crystal & symmetry & functional & result & experiment \\
\hline
Al$_{2}$CaSe$_{4}$ & Cccm & G0W0 with the Wannier-Mott model (from r2SCAN) & lowest direct exciton energy (G0W0+BSE) 4.49 eV & - \\
NiSi (nickel monosilicide) & Pmmn & DFT-r2SCAN & density 6.37 g cm⁻³; cohesive energy 5.07 eV atom⁻¹; N(E$_{F}$) 0.252 per eV per atom & NiSi (B31 (MnP type), Pnma): density = 5.86 g/cm³ \\
Re$_{3}$B$_{4}$C & P$\bar{6}$m2 & DFT-r2SCAN & net spin moment 0.00 μ_B/atom & - \\
SnCoSc & P6$_{3}$/mmc & DFT-r2SCAN & density 6.93 g cm⁻³; energy above the lowest-energy combination of other phases 65 meV per atom; cohesive energy 4.42 eV atom⁻¹; N(E$_{F}$) 0.48 per eV per atom & - \\
ZnCuSb & F$\bar{4}$3m & isotropic Eliashberg theory in PBEsol & isotropic Eliashberg T$_{c}$ 0.3 K & - \\
ScKOF$_{2}$ & P4/mmm & DFT-r2SCAN & high-frequency dielectric constant 2.87; frequency of the lowest-lying optical mode 120 cm-1; highest zone-centre phonon wavenumber with the longitudinal-optical (LO) correction 793 cm-1; greatest of the three principal refractive indices 1.89; maximum principal value of the scandium Born effective charge tensor 5.90 e & - \\
Pd2Bi2Sb & R3m & r2SCAN with spin-orbit coupling & r2SCAN mean spin splitting at E$_{F}$ 189 meV & - \\
MoO2Cl2·H2O & Pmn21 & DFT-r2SCAN & E$_{f}$ -1.42 eV atom⁻¹ & MoO2Cl2(H2O) (phase not stated): formation enthalpy = -245.4 kcal/mol (298 K) \\
NbAgCl$_{6}$ & C2 & r2SCAN+rVV10 & calculated bandgap energy 1.26 eV & - \\
AuRb$_{3}$Ge$_{4}$ & Pmmn & DFT-HSE06 & net spin moment 0.00 μ_B/atom & - \\
Ce$_{2}$NaN$_{3}$ & Immm & DFT-r2SCAN & calculated bandgap energy 1.38 eV & - \\
CsKAs3 & Fmmm & DFT-r2SCAN & density 3.62 g cm⁻³; energy above the lowest-energy combination of other phases 6 meV per atom; cohesive energy 2.59 eV atom⁻¹ & - \\
Pb$_{2}$BO$_{3}$Br & P321 & DFT-r2SCAN & density 6.27 g cm⁻³; energy above the lowest-energy combination of other phases -24 meV per atom; cohesive energy 4.88 eV atom⁻¹ & - \\
TlAuCl$_{4}$ (thallium tetrachloroaurate) & I4$_{1}$/a & r2SCAN+rVV10 & ε$_{s}$ 12.9 & - \\
Ba2SnNbO6 & Fm-3m & DFT-r2SCAN & E$_{f}$ -2.73 eV atom⁻¹ & - \\
BaB$_{4}$O$_{7}$ (barium tetraborate) & Ama2 & DFT-r2SCAN & calculated direct band gap 5.73 eV & - \\